Q: What does vdW-DF3-opt1 give for neutral In_Sr (13-fold site) in monoclinic Sr6AgIn in #12 (32-site supercell, all Δμ = 0 relative to the elemental phases) (remark: doubtful: it includes the strain energy of another functional's geometry)?
A: The E_f is 0.5 eV.

Task: estimate the r2SCAN+SOC result for neutral Vac_Ge (6-fold site) in monoclinic ZrNi3Ge2Si2 in #6 (32-site supercell, all Δμ = 0 relative to the elemental phases) (remark: doubtful: it includes the strain energy of another functional's geometry).
Answer: E_f 0.1 eV

Q: What does DFT-PBEsol give for neutral Vac_C in hexagonal Ta3GaC2 in #194 (48-site supercell, all Δμ = 0 relative to the elemental phases)?
A: The E_f is 1.9 eV.

Task: estimate the rev-vdW-DF2 result for neutral Vac_Mo (next to 3 S and 3 Se) in hexagonal WMo3S4Se4 in #187 (36-site supercell, all Δμ = 0 relative to the elemental phases).
Answer: E_f 5.5 eV

Task: estimate the r2SCAN+SOC result for neutral Vac_Ta (next to 4 C and 2 N) in monoclinic Ta4WC2N3 in #8 (30-site supercell, all Δμ = 0 relative to the elemental phases) (remark: doubtful: it includes the strain energy of another functional's geometry).
Answer: E_f 5.3 eV

Task: estimate the DFT (r2SCAN) result for neutral Vac_Mg in monoclinic MgCdZnS3 in #8 (36-site supercell, all Δμ = 0 relative to the elemental phases).
Answer: E_f 6.3 eV

Q: What does r2SCAN+D3(BJ)-ATM give for neutral Vac_N (next to 2 Ga and 4 Sc) in monoclinic ScGaN2 in #12 (32-site supercell, all Δμ = 0 relative to the elemental phases)?
A: The E_f is 3.8 eV.

Task: estimate the hybrid DFT (HSE06) result for neutral Sr_i in hexagonal SrRhAs in #194 (24-site supercell, all Δμ = 0 relative to the elemental phases) (remark: doubtful: it includes the strain energy of another functional's geometry).
Answer: E_f 2.4 eV